According to PBE0-D3(BJ), the gas-phase reaction [Sc(NH2)3]2 → 2 Sc(NH2)3 (remark: not checked against measurements) has a 298 K dissociation enthalpy of 249.8 kJ mol⁻¹ and a molar reaction entropy Δ_rS_m at 298 K and 1 bar of 153 J/(mol K). According to CCSD(T)//PBE0-D3(BJ), the gas-phase reaction [Mg(OEt)2]2 → 2 Mg(OEt)2 (remark: not checked against measurements) has a 298 K dissociation enthalpy of 288.1 kJ mol⁻¹. At the r²SCAN-D4//PBE0-D3(BJ) level, the gas-phase reaction [BMe2Et]2 → 2 BMe2Et (remark: not checked against measurements; the dimer is a loose pair) shows a 298 K dissociation enthalpy of 10.4 kJ mol⁻¹. According to CCSD(T)//PBE0-D3(BJ), the gas-phase reaction [CuH]2 → 2 CuH (remark: not checked against measurements) has a 298 K dissociation enthalpy of 140.1 kJ mol⁻¹. According to ωB97M-V//PBE0-D3(BJ), the gas-phase reaction Mo2O4F4 → 2 MoO2F2 (remark: not checked against measurements) has a Δ_dissH(298 K) of 34.2 kJ mol⁻¹. At the r²SCAN-D4//PBE0-D3(BJ) level, the gas-phase reaction [GaCl2I]2 → 2 GaCl2I shows a 298 K dissociation enthalpy of 91.1 kJ mol⁻¹. At the r²SCAN-D4//PBE0-D3(BJ) level, the gas-phase reaction [Al(NMe2)3]2 → 2 Al(NMe2)3 (remark: not checked against measurements) shows a 298 K dissociation enthalpy of 194.6 kJ mol⁻¹. According to r²SCAN-D4//PBE0-D3(BJ), the gas-phase reaction [GaMe2I]2 → 2 GaMe2I has a 298 K dissociation enthalpy of 93.6 kJ mol⁻¹. According to ωB97M-V//PBE0-D3(BJ), the gas-phase reaction [Ba(OiPr)2]2 → 2 Ba(OiPr)2 (remark: not checked against measurements) has a 298 K dissociation enthalpy of 222.2 kJ mol⁻¹, a Δ_rG (298 K, 1 bar) of 153 kJ mol⁻¹, a Δ_rG (500 K, 1 bar) of 105 kJ mol⁻¹ and a Δ_rG (700 K, 1 bar) of 56 kJ mol⁻¹. At the ωB97M-V//PBE0-D3(BJ) level, the gas-phase reaction [MgEt2]2 → 2 MgEt2 (remark: not checked against measurements) shows a 298 K dissociation enthalpy of 108.9 kJ mol⁻¹, a Δ_rG (298 K, 1 bar) of 55 kJ mol⁻¹, a Δ_rG (500 K, 1 bar) of 16 kJ mol⁻¹ and a Δ_rG (700 K, 1 bar) of -22 kJ mol⁻¹. According to PBE0-D3(BJ), the gas-phase reaction [GaH2(SMe)]2 → 2 GaH2(SMe) (remark: not checked against measurements) has a 298 K dissociation enthalpy of 151.6 kJ mol⁻¹ and a molar reaction entropy Δ_rS_m at 298 K and 1 bar of 187 J/(mol K). According to CCSD(T)//PBE0-D3(BJ), the gas-phase reaction [GaCl2(NEtMe)]2 → 2 GaCl2(NEtMe) (remark: not checked against measurements) has a 298 K dissociation enthalpy of 249.6 kJ mol⁻¹. At the ωB97M-V//PBE0-D3(BJ) level, the gas-phase reaction [Sn(OH)4]2 → 2 Sn(OH)4 (remark: not checked against measurements) shows a 298 K dissociation enthalpy of 127.0 kJ mol⁻¹, a Δ_rG (298 K, 1 bar) of 64 kJ mol⁻¹, a Δ_rG (500 K, 1 bar) of 20 kJ mol⁻¹ and a Δ_rG (700 K, 1 bar) of -24 kJ mol⁻¹. According to ωB97M(2)//PBE0-D3(BJ), the gas-phase reaction [B(OH)3]2 → 2 B(OH)3 (remark: not checked against measurements; the dimer is a loose pair) has a 298 K dissociation enthalpy of 39.5 kJ mol⁻¹. At the PBE0-D3(BJ) level, the gas-phase reaction [YPh3]2 → 2 YPh3 (remark: not checked against measurements) shows a 298 K dissociation enthalpy of 288.8 kJ mol⁻¹ and a molar reaction entropy Δ_rS_m at 298 K and 1 bar of 231 J/(mol K). According to r²SCAN-D4//PBE0-D3(BJ), the gas-phase reaction [Sn(NH2)2]2 → 2 Sn(NH2)2 (remark: not checked against measurements) has a 298 K dissociation enthalpy of 140.8 kJ mol⁻¹. According to CCSD(T)//PBE0-D3(BJ), the gas-phase reaction Cu2(Me-amd)2 → 2 Cu(Me-amd) (Me-amd: N,N'-dimethylacetamidinate) (remark: not checked against measurements) has a Δ_dissH(298 K) of 440.0 kJ mol⁻¹. According to PBE0-D3(BJ), the gas-phase reaction [Ge(OH)2]2 → 2 Ge(OH)2 (remark: not checked against measurements) has a 298 K dissociation enthalpy of 91.8 kJ mol⁻¹ and a molar reaction entropy Δ_rS_m at 298 K and 1 bar of 175 J/(mol K). At the ωB97M-V//PBE0-D3(BJ) level, the gas-phase reaction [Nb(OMe)5]2 → 2 Nb(OMe)5 (remark: not checked against measurements) shows a 298 K dissociation enthalpy of 147.2 kJ mol⁻¹, a Δ_rG (298 K, 1 bar) of 75 kJ mol⁻¹, a Δ_rG (500 K, 1 bar) of 27 kJ mol⁻¹ and a Δ_rG (700 K, 1 bar) of -19 kJ mol⁻¹. According to ωB97M-V//PBE0-D3(BJ), the gas-phase reaction Ti2Cl8 → 2 TiCl4 (remark: not checked against measurements) has a Δ_dissH(298 K) of 11.5 kJ mol⁻¹. According to r²SCAN-D4//PBE0-D3(BJ), the gas-phase reaction [CuF]2 → 2 CuF (remark: not checked against measurements) has a 298 K dissociation enthalpy of 210.4 kJ mol⁻¹. According to ωB97M(2)//PBE0-D3(BJ), the gas-phase reaction [AlH2(NH2)]2 → 2 AlH2(NH2) (remark: not checked against measurements) has a 298 K dissociation enthalpy of 233.6 kJ mol⁻¹. At the r²SCAN-D4//PBE0-D3(BJ) level, the gas-phase reaction [BeBr2]2 → 2 BeBr2 (remark: not checked against measurements) shows a 298 K dissociation enthalpy of 98.8 kJ mol⁻¹. According to ωB97M-V//PBE0-D3(BJ), the gas-phase reaction [Sc(iBu)3]2 → 2 Sc(iBu)3 (remark: not checked against measurements) has a 298 K dissociation enthalpy of 191.0 kJ mol⁻¹, a Δ_rG (298 K, 1 bar) of 125 kJ mol⁻¹, a Δ_rG (500 K, 1 bar) of 77 kJ mol⁻¹ and a Δ_rG (700 K, 1 bar) of 30 kJ mol⁻¹.